| Formula | Space group | Theory | Result |
|---|---|---|---|
| Pb2CdSe3 | P-3m1, No. 164 | vdW-DF-C09 | Hill shear modulus 25.25 GPa; Hill-averaged Young's modulus 66.19 GPa; c11 90.05 GPa; c12 41.63 GPa; c13 45.80 GPa |
| ordered Mg0.25Hg0.25Zn0.5Te | P3m1, No. 156 | AM05 | cell volume per atom 31.2 Å³ per atom |
| Ag3In2GaS6 | C2/m | r2SCAN | CBM effective mass 0.19 m0 |
| AuCuRb2O4 | Amm2, No. 38 | SevenNet-l3i5 (machine-learned potential) | Hill shear modulus 13.61 GPa; Hill-averaged Young's modulus 35.72 GPa; highest Gamma-point phonon wavenumber of the calculated cell 581.1 1/cm; ΔH_mix relative to RbCuO2 (Cmcm) and RbAuO2 (Cmcm) 3.111 meV atom⁻¹; Hill-averaged Poisson ratio 0.312; aggregate compressional wave velocity VP 3.237 km s⁻¹ |